{"formula": "Mg₅Pd", "sg": "#123", "xc": "r²SCAN", "electrons per atom (filled shells, Pd 4d)": 9.7, "band centre from the Fermi level (filled shells, Pd 4d) [eV]": -3.28}
{"formula": "PtTe", "sg": "#166", "xc": "r²SCAN+rVV10", "electrons per atom (filled shells, Pt 5d)": 8.9, "band centre from the Fermi level (filled shells, Pt 5d) [eV]": -3.46, "electrons per atom (filled shells, Te 5s)": 1.9, "band centre from the Fermi level (filled shells, Te 5s) [eV]": -11.68, "electrons per atom (filled shells, Te 5p)": 4.0, "band centre from the Fermi level (filled shells, Te 5p) [eV]": -3.51}
{"formula": "CsScP₂SeS₆", "sg": "#5", "xc": "r²SCAN+rVV10", "electrons per atom (filled shells, Cs 5p)": 6.0, "band centre from the valence band top (filled shells, Cs 5p) [eV]": -7.26, "electrons per atom (filled shells, Sc 3d)": 1.6, "electrons per atom (filled shells, P 3p)": 2.8, "electrons per atom (filled shells, Se 4p)": 4.3, "band centre from the valence band top (filled shells, Se 4p) [eV]": -2.35}
{"formula": "C₁₄H₉CuN₆S", "sg": "#2", "xc": "r²SCAN+rVV10", "electrons per atom (filled shells, Cu 3d)": 9.7, "band centre from the valence band top (filled shells, Cu 3d) [eV]": -1.48, "electrons per atom (filled shells, C 2p)": 2.4, "band centre from the valence band top (filled shells, C 2p) [eV]": -6.17, "electrons per atom (filled shells, N 2p)": 3.4, "band centre from the valence band top (filled shells, N 2p) [eV]": -4.99}
{"formula": "SnH₆C₂OSF₂", "sg": "#2", "xc": "r²SCAN+rVV10", "electrons per atom (filled shells, F 2p)": 5.6, "band centre from the valence band top (filled shells, F 2p) [eV]": -3.80}
{"formula": "PdPtAuIn", "sg": "#216", "xc": "r²SCAN", "electrons per atom (filled shells, Pd 4d)": 9.4, "band centre from the Fermi level (filled shells, Pd 4d) [eV]": -2.78, "electrons per atom (filled shells, Pt 5d)": 9.2, "band centre from the Fermi level (filled shells, Pt 5d) [eV]": -3.02, "electrons per atom (filled shells, Au 5d)": 9.7, "band centre from the Fermi level (filled shells, Au 5d) [eV]": -4.47}
{"formula": "Sr₅Ti₅O₁₃", "sg": "#2", "xc": "r²SCAN+U", "electrons per atom (filled shells, Ti 3d)": 2.1, "band centre from the valence band top (filled shells, Ti 3d) [eV]": -4.88, "electrons per atom (filled shells, O 2p)": 5.1, "band centre from the valence band top (filled shells, O 2p) [eV]": -5.14}
{"formula": "LaYBiTe", "sg": "#160", "xc": "r²SCAN+rVV10", "electrons per atom (filled shells, La 5d)": 2.1, "electrons per atom (filled shells, La 4f)": 0.2, "band centre from the Fermi level (filled shells, La 4f) [eV]": -1.95, "electrons per atom (filled shells, Y 4d)": 2.0, "electrons per atom (filled shells, Bi 6s)": 1.6, "band centre from the Fermi level (filled shells, Bi 6s) [eV]": -11.20}